DFT results

formula & symmetry & case & theory & remark & result \\
\hline
RuAl & Pm-3m & in shear on (123) along [-1-11], other stresses relaxed & DFT-r2SCAN & - & minimum acoustic wave modulus ρv_min² (14% shear strain) 72.1 GPa; minimum acoustic wave modulus ρv_min² (17.5% shear strain) 56.6 GPa \\
NbRh$_3$ & Pm$\bar{3}$m, cubic & - & r²SCAN + spin-orbit coupling & not checked against measurements & squared Drude plasma energy 32.7 eV² \\
reaction Cu(cod)* → Cu(cyclo[CH2CH2CHCHCH2CHCHCH])* + H* on Cu(111) & - & cod: 1,5-cyclooctadiene & harmonic transition-state theory on optB88-vdW//rev-vdW-DF2 & the same calculation in rev-vdW-DF2 missed its lab check on barriers; the barrier may be too low, as DFT didn't follow the whole path & base-10 logarithm of the forward reaction rate constant in s⁻¹ at 200 °C -0.4; base-10 logarithm of the forward reaction rate constant in s⁻¹ at 300 °C 1.9; base-10 logarithm of the forward reaction rate constant in s⁻¹ at 400 °C 3.6; common logarithm of the rate constant of the back reaction in s⁻¹ per site, at 300 °C and unit coverages 8.5 \\
polar orthorhombic (Pca21) ZrO2 with Sc on 3.12% of the cation sites and Nb on 3.12% of the cation sites & - & stress-free, one quasi-random Zr30ScNbO64 cell, uniform polarization reversal with the polar and spacer layers swapping roles & DFT-r2SCAN & the same calculation in r2SCAN+rVV10 missed its lab check; another path to the same state is lower; real films switch at far lower fields & intrinsic coercive field from the maximum slope of the switching path, forward 12.4 MV/cm; backward-switching intrinsic E$_c$, from the steepest gradient of the energy–polarization path 12.3 MV/cm \\
the aqueous cleavage of the Ge-N bond of Ge(OH)3-NH2 (a cluster model of the oxidised surface of a nitride of Ge) by H3PO4 & - & 3 further explicit waters, etchant at 1 mol/L, associative path & LC-ωPBE-D3(BJ)/SMD//B3LYP-D4 & this method missed its lab check & Gibbs free energy of association of the separated reactants into the reactant complex at 25 °C -5.4 kJ mol⁻¹; first transition-state free energy referenced to the reactants at infinite separation (germanium–oxygen bond formation, 25 °C) 6.0 kJ mol⁻¹; ΔG$_{IM}$ relative to the sum of the isolated reactants (adduct intermediate, T = 25 °C) -38.1 kJ mol⁻¹; ΔG of TS2 vs. separated reactants (Ge–N cleavage, 25 °C) 7.4 kJ mol⁻¹; Gibbs free energy of the product complex relative to the separated reactants at 25 °C -43.9 kJ mol⁻¹ \\
pseudomorphic Ni film on Os(0001) & - & - & DFT-PBEsol & the same calculation in r2SCAN+rVV10 missed its lab check on wetting & energy cost per film atom of growing monolayer 1 from strain-free bulk metal (negative when wetting is favoured) -0.14 eV; layer-resolved formation energy per atom, ML 2, relative to unstrained bulk metal 0.27 eV; layer-resolved formation energy per atom, ML 3, relative to unstrained bulk metal 0.28 eV; areal energy cost of depositing the first monolayer from the bulk metal (negative if favorable) -0.35 J m-2; −E$_{ads}$ per atom for the first monolayer, relative to free atoms (positive = bound) 5.60 eV; E$_{buried}$ − E$_{overlayer}$ per film atom, for the first monolayer under the top substrate layer 0.68 eV \\
single gas-phase pair of neutral Cu and La atoms & - & lowest electronic state found, spin-unrestricted & scalar-relativistic CCSD(T) & unlike r2SCAN's & 2M_S at R = 2.2 Å 0.00 \\
gas-phase reaction AsH2(NEt2) → AsH2(NHEt) + C2H4 & - & - & PBE0-D3(BJ) & not checked against measurements & one-step activation enthalpy at 298 K 259.8 kJ mol⁻¹; ΔS‡ (298 K, 1 bar), one step -1 J/(mol K) \\